Computed values

AM05 predicts that LiO8 in C2 (-2.4% biaxial strain in the (001) plane) has a density of states within about 0.2 eV of the Fermi level of 0.252 states/eV per atom.